Compound	Symmetry	Functional	Computed minimum direct energy gap [eV]
LaAuS<sub>2</sub>	Pnnm	DD-RSH-CAM	2.790